Computed values

Crystal  Theory  Shortest nearest-neighbour distance across the interface [Å]  Interface dipole potential [eV]
LaRh(111)/Ba<sub>2</sub>ZrO<sub>4</sub>(001), lattice match 2  r2SCAN+rVV10  2.39  1.90
TiSi(210)/SrP(10-10)  r2SCAN+rVV10  2.28  2.12
Cu(111)/CaCd<sub>2</sub>P<sub>2</sub>(0001)  r2SCAN+rVV10  2.49  1.41
Ag(110)/Ca<sub>3</sub>WO<sub>6</sub>(010), lattice match 3  r2SCAN+rVV10  2.31  0.775
Rh(100)/GdTaO<sub>4</sub>(001)  r2SCAN+rVV10  2.04  0.599
Nb<sub>2</sub>AlC(0001)/GaPO<sub>4</sub>(10-10), lattice match 2  r2SCAN+rVV10  2.23  0.768
C2/m CuAl(001) on I-42m Cu2CdGeTe4(001)  r2SCAN+rVV10  2.37  -0.150
TaO<sub>2</sub>(100)/AlAsO<sub>4</sub>(01-12), lattice match 2  r2SCAN+rVV10  1.80  -2.01
AcH<sub>2</sub>(111)/RbTbSe<sub>2</sub>(0001)  r2SCAN+rVV10  2.97  1.39
Sc<sub>2</sub>C(01-11)/ZnCl<sub>2</sub>(010)  r2SCAN+rVV10  2.55  -1.28
P4/mmm TiAl(101) on I4/mmm KAgO(101)  r2SCAN+rVV10  1.91  3.12
Au(100)/trigonal La<sub>2</sub>O<sub>3</sub>(01-11), lattice match 3  r2SCAN+rVV10  2.20  1.50
Cu(111)/CuInS<sub>2</sub>(101)  r2SCAN+rVV10  2.24  -0.173
IrO<sub>2</sub>(110)/K<sub>2</sub>HgO<sub>2</sub>(001)  r2SCAN+rVV10  2.63  2.90
Li(110)/NiPS<sub>3</sub>(001)  r2SCAN+rVV10  2.36  -1.61
CuTe(001)/Ge<sub>2</sub>ON<sub>2</sub>(110)  r2SCAN+rVV10  2.85  -1.18
Pm-3m SrTl(110) on Amm2 BaTiO3(010)  r2SCAN+rVV10  2.47  -0.462
Fm-3m TiN(100) on P63mc CdS(10-10)  r2SCAN+rVV10  2.47  -1.78
IrO<sub>2</sub>(101)/rhombohedral GeTe(11-20)  r2SCAN+rVV10  1.82  0.895
LaGa<sub>2</sub>(10-12)/ErNiSb(110)  r2SCAN+rVV10  2.30  0.427
Dy(0001)/SiSe<sub>2</sub>(010)  r2SCAN+rVV10  2.71  -0.947
ScAl<sub>3</sub>(111)/Cu<sub>2</sub>CdSnS<sub>4</sub>(103), lattice match 3  r2SCAN+rVV10  2.30  -0.886
Au(111)/rhombohedral Al<sub>2</sub>O<sub>3</sub>(01-12)  r2SCAN+rVV10  2.42  0.751
Au(110)/Bi<sub>12</sub>GeO<sub>20</sub>(110)  r2SCAN+rVV10  2.28  1.24